Computed values

Within r2SCAN meta-GGA, an O atom (bonded to 1 In and 2 Ga; 2.82 Å from the defect) at an O vacancy (charge 0; the missing O was bonded to 3 In and 1 Ga; nearest metals Ga at 1.7 Å, In at 2.0 Å, In at 2.5 Å, In at 2.7 Å and In at 3.2 Å) in amorphous In-Ga oxide (In:Ga = 1:1) (remark: such values missed their lab check; a learned potential made the glass; it may ionize in a larger cell) is found to have a ¹⁷O C_Q of 3.91 MHz and an EFG asymmetry parameter η of 0.44.

An O atom (bonded to 1 In and 2 Ga at 1.81 to 2.15 Å) in low-density amorphous InGaZnO₄ (5.53 g/cm³) (quenched, defect-free, sample ID 5) was studied in r2SCAN meta-GGA (remark: such values missed their lab check; a learned potential made the glass), where its ¹⁷O C_Q equals 5.66 MHz and its EFG asymmetry parameter η equals 0.45.

Within r2SCAN meta-GGA, an O atom (bonded to 2 In and 2 Zn; 2.73 Å from the defect) at interstitial H (charge -1; as H on metal; nearest metals Zn at 1.6 Å, Zn at 2.0 Å, Zn at 2.5 Å, Zn at 2.7 Å and Zn at 3.1 Å) in amorphous 1:1:4 indium-gallium-zinc oxide (remark: such values missed their lab check; a learned potential made the glass; usually not the lowest form at this charge) is found to have a ¹⁷O C_Q of -2.13 MHz and an EFG asymmetry parameter η of 0.53.

An O atom (bonded to 1 In, 1 Ga and 1 Zn at 1.87 to 2.20 Å) in amorphous 1:3:6 indium-gallium-zinc oxide (quenched, defect-free, sample ID 2) was studied in r2SCAN meta-GGA (remark: such values missed their lab check; a learned potential made the glass), where its ¹⁷O C_Q equals 4.16 MHz and its EFG asymmetry parameter η equals 0.54.

An O atom (bonded to 1 In, 1 Ga and 1 Zn; 3.06 Å from the defect) at an O vacancy (charge 0; the missing O was bonded to 2 In and 2 Zn; nearest metals Zn at 1.7 Å, In at 1.8 Å, In at 2.0 Å, Zn at 2.4 Å and Zn at 3.1 Å) in amorphous 5:1:6 indium-gallium-zinc oxide was studied in HSE06 on r2SCAN geometries (remark: such values missed their lab check; a learned potential made the glass; the sign means little, as η is near 1), where its ¹⁷O C_Q equals -3.76 MHz.

Within LAK on r2SCAN geometries, an O atom (bonded to 1 In and 2 Ga at 1.83 to 2.14 Å) in amorphous 2:1:2 indium-gallium-zinc oxide (quenched, defect-free, sample ID 3) (remark: such values missed their lab check; a learned potential made the glass; the sign means little, as η is near 1) is found to have a ¹⁷O C_Q of 4.44 MHz.

An O atom (bonded to 1 In, 1 Ga and 2 Zn; to 1 In, 1 Ga and 1 Zn without the defect; 2.87 Å from the defect) at an O vacancy holding two H (charge 0; as two H on metals; the missing O was bonded to 2 In, 1 Ga and 1 Zn; nearest metals In at 1.6 Å, Ga at 1.8 Å, Zn at 2.7 Å, In at 3.3 Å and Ga at 3.8 Å) in amorphous 1:3:2 indium-gallium-zinc oxide was studied in LAK on r2SCAN geometries (remark: such values missed their lab check; a learned potential made the glass; the structure isn't a minimum in HSE06; includes a lasting rearrangement of the glass), where its ¹⁷O C_Q equals 3.47 MHz.

An O atom (bonded to 2 In and 2 Zn at 1.95 to 2.40 Å) in amorphous 5:1:3 indium-gallium-zinc oxide (quenched, defect-free, sample ID 4) was studied in HSE06 on r2SCAN geometries (remark: such values missed their lab check; a learned potential made the glass), where its ¹⁷O C_Q equals 2.63 MHz.

An O atom (bonded to 1 In, 2 Ga and 2 Zn; to 1 In, 2 Ga and 1 Zn without the defect; 3.44 Å from the defect) at an O vacancy holding one H (charge -1; as H on metal; the missing O was bonded to 3 In and 1 Zn; nearest metals In at 1.7 Å, In at 2.1 Å, In at 2.5 Å, In at 2.7 Å and Zn at 3.7 Å) in amorphous 3:1:2 indium-gallium-zinc oxide was studied in r2SCAN meta-GGA (remark: such values missed their lab check; a learned potential made the glass; it may ionize in a larger cell; metals trap two of the electrons, and in HSE06 such forms are almost never as stable as charge +1), where its ¹⁷O C_Q equals 3.22 MHz and its EFG asymmetry parameter η equals 0.41.

An O atom (bonded to 2 In and 2 Zn; 2.80 Å from the defect) at an O vacancy (charge +2; the missing O was bonded to 4 Zn; nearest metals Zn at 2.4 Å, Zn at 2.5 Å, Zn at 2.6 Å, Zn at 2.6 Å and Zn at 3.3 Å) in amorphous oxide of In and Zn in the atomic ratio 1:3 was studied in LAK on r2SCAN geometries (remark: such values missed their lab check; a learned potential made the glass; includes a lasting rearrangement of the glass), where its ¹⁷O C_Q equals -2.05 MHz.

Within HSE06 on r2SCAN geometries, an O atom (bonded to 2 In, 1 Ga and 1 Zn at 1.88 to 2.17 Å) in amorphous 2:1:1 indium-gallium-zinc oxide (quenched, defect-free, sample ID 1) (remark: such values missed their lab check; a learned potential made the glass) is found to have a ¹⁷O C_Q of -3.70 MHz.

An O atom (bonded to 2 Ga and 1 Zn at 1.80 to 1.96 Å) in amorphous In-Ga-Zn oxide (In:Ga:Zn = 1:1:2) (defect-free, quenched sample 5) was studied in r2SCAN meta-GGA (remark: such values missed their lab check; a learned potential made the glass), where its ¹⁷O C_Q equals 5.86 MHz and its EFG asymmetry parameter η equals 0.07.

Within r2SCAN with semicore states, an O atom (bonded to 3 In and 1 Zn at 1.97 to 2.43 Å) in amorphous 4:1:1 indium-gallium-zinc oxide (quenched, defect-free, sample ID 1) (remark: such values missed their lab check; a learned potential made the glass) is found to have a ¹⁷O C_Q of 1.47 MHz.

Within LAK on r2SCAN geometries, an O atom (bonded to 3 Ga at 1.85 to 1.89 Å) in amorphous In-Ga oxide (In:Ga = 1:5) (defect-free, quenched sample 2) (remark: such values missed their lab check; a learned potential made the glass) is found to have a ¹⁷O C_Q of 4.06 MHz.

An O atom (of a hydroxyl; neighbours In at 2.15 Å (which has 5 O), In at 2.22 Å (5 O), In at 2.44 Å (6 O); H at 0.967 Å; 0.97 Å from the defect) at interstitial H (charge -1; as a hydroxyl; nearest metals In at 2.5 Å, In at 2.5 Å, In at 2.6 Å, In at 2.8 Å and In at 2.8 Å) in amorphous form of In₂O₃ was studied in LAK on r2SCAN geometries (remark: such values missed their lab check; a learned potential made the glass; it may ionize in a larger cell; metals trap two of the electrons, and in HSE06 such forms are almost never as stable as charge +1; includes a lasting rearrangement of the glass), where its ¹⁷O C_Q equals -6.80 MHz and its EFG asymmetry parameter η equals 0.15.